Simulation summary

* BaSrTi<sub>2</sub>O<sub>6</sub> (BST 50/50) (space group I4mm, No. 107), neutral Ba vacancy (VBa), at the Ba-rich extreme: DFT (r2SCAN) formation energy 9.30 eV
* M-yttrium orthotantalate (space group C2/c, No. 15), neutral O vacancy (VO), 8f position, fractional coordinates 0.24, 0.47, 0.21, oxygen-rich environment: DFT (r2SCAN) formation energy 6.38 eV
* PrZn<sub>3</sub>P<sub>3</sub> (space group P6<sub>3</sub>/mmc, No. 194), neutral P vacancy (VP), 2d site at (1/3, 2/3, 0.75), P-rich limit: DFT (r2SCAN) formation energy 2.44 eV
* Sr9Cu2Zn4O14 (space group C2/m), neutral O vacancy, site 4i at 0.08 0 0.59, O-rich: DFT (r2SCAN) formation energy 4.60 eV
* ordered In<sub>0.25</sub>Al<sub>0.75</sub>As (space group P-43m, No. 215), neutral Al vacancy (VAl), at the Al-rich extreme: DFT (r2SCAN) formation energy 4.63 eV
* wurtzite zinc monosulfide, neutral S vacancy (VS), at the S-rich extreme: DFT (r2SCAN) formation energy 4.07 eV
* TiSe5 (space group Cmcm), neutral Ti vacancy, Ti-rich: r2SCAN+rVV10 formation energy 5.89 eV
* In3AlSb4 (space group I-42m), neutral In vacancy, site 4d at 0 0.5 0.25, In-rich: r2SCAN+rVV10 formation energy 2.71 eV
* CaPtAl (space group Pnma, No. 62), neutral Ca vacancy (VCa), at the Ca-rich extreme: DFT (r2SCAN) formation energy 2.65 eV
* skippenite (Bi<sub>2</sub>TeSe<sub>2</sub>) (space group R-3m, No. 166), neutral Te vacancy (VTe), at the Te-rich extreme: r2SCAN+rVV10 formation energy 2.15 eV
* ordered Mg<sub>0.25</sub>Zn<sub>0.75</sub>S (space group Pm, No. 6), neutral S vacancy (VS), 1b position, fractional coordinates (0.13, 0.5, 0.18), sulfur-rich conditions: DFT (r2SCAN) formation energy 3.98 eV
* Mg2Ir5GaB2 (space group P4/mbm), neutral Mg vacancy, Mg-rich: DFT (r2SCAN) formation energy 3.24 eV
* CuWO3F2 (space group P21/m), neutral Cu vacancy, Cu-rich: DFT (r2SCAN) formation energy 5.15 eV
* CrCoRh<sub>6</sub> (space group P4/mmm, No. 123), neutral Co vacancy (VCo), at the Co-rich extreme: DFT (r2SCAN) formation energy 1.62 eV
* Ca<sub>14</sub>Si<sub>19</sub> (space group R-3c, No. 167), neutral Ca vacancy (VCa), 6b position, fractional coordinates (0, 0, 0), calcium-rich conditions: DFT (r2SCAN) formation energy 1.92 eV
* rhombohedral β-cuprous thiocyanate, neutral Cu vacancy (VCu), at the Cu-rich extreme: DFT (r2SCAN) formation energy 0.50 eV
* La<sub>21</sub>Mn<sub>8</sub>C<sub>12</sub>Bi<sub>7</sub> (space group Fm-3m, No. 225), neutral Bi vacancy (VBi), 4b position, fractional coordinates (0.5, 0.5, 0.5), bismuth-rich conditions: DFT (r2SCAN) formation energy 3.17 eV
* bixbyite-type diiron trioxide, neutral Fe vacancy (VFe), Wyckoff position 8a at (0, 0, 0), Fe-rich limit: r2SCAN+U formation energy 6.59 eV
* Zn4B6O13 (space group I-43m), neutral O vacancy, site 2a at 0 0 0, O-rich: DFT (r2SCAN) formation energy 4.61 eV
* Mg<sub>2</sub>B<sub>25</sub> (space group P-4n2, No. 118), neutral Mg vacancy (VMg), Mg-rich growth conditions, 2c site at fractional coordinates (0, 0.5, 0.25): DFT (r2SCAN) formation energy 2.11 eV
* KUO<sub>3</sub> (space group Pm-3m, No. 221), neutral U vacancy (VU), at the U-rich extreme: r2SCAN+U formation energy 10.38 eV
* ErIrGa (space group Pnma, No. 62), neutral Ir vacancy (VIr), at the Ir-rich extreme: DFT (r2SCAN) formation energy 2.04 eV
* ordered GaAs<sub>0.875</sub>P<sub>0.125</sub> (space group F-43m, No. 216), neutral P vacancy (VP), at the P-rich extreme: DFT (r2SCAN) formation energy 4.08 eV
* LaTa<sub>3</sub>O<sub>9</sub> (space group Pnma, No. 62), neutral O vacancy (VO), Wyckoff 8d, x = 0.03, y = 0.03, z = 0.16, oxygen-rich growth: DFT (r2SCAN) formation energy 5.12 eV
* half-Heusler NbCoSb (space group F-43m), neutral Sb vacancy, Sb-rich: DFT (r2SCAN) (remark: ends as Nb on Sb's site beside a vacancy of Nb) formation energy -1.44 eV
* Ba<sub>3</sub>Sc<sub>2</sub>O<sub>6</sub> (space group I4/mmm, No. 139), neutral Sc vacancy (VSc), at the Sc-rich extreme: DFT (r2SCAN) formation energy 12.16 eV
* CaRh<sub>2</sub>B<sub>2</sub> (space group Fddd, No. 70), neutral B vacancy (VB), at the B-rich extreme: DFT (r2SCAN) formation energy 1.75 eV
* La<sub>2</sub>Rh<sub>3</sub>Si<sub>5</sub> (space group Ibam, No. 72), neutral Si vacancy (VSi), 4b position, fractional coordinates (0.5, 0, 0.25), silicon-rich conditions: DFT (r2SCAN) formation energy 1.87 eV
* LaFe<sub>2</sub>AsN (space group Cmcm, No. 63), neutral La vacancy (VLa), at the La-rich extreme: DFT (r2SCAN) formation energy 3.70 eV
* Ca<sub>4</sub>AsNTe (space group Cmcm, No. 63), neutral Te vacancy (VTe), at the Te-rich extreme: r2SCAN+rVV10 formation energy 4.64 eV
* Ti<sub>5</sub>C<sub>4</sub>N (space group Immm, No. 71), neutral C vacancy (VC), 4j, frac. coords. 0.5 0 0.1, μ_C at the C-rich limit: DFT (r2SCAN) formation energy 0.72 eV
* β′-molybdic anhydride, neutral O vacancy (VO), 4e site (0.02, 0.24, 0.73), under O-rich conditions: DFT (r2SCAN) formation energy 2.63 eV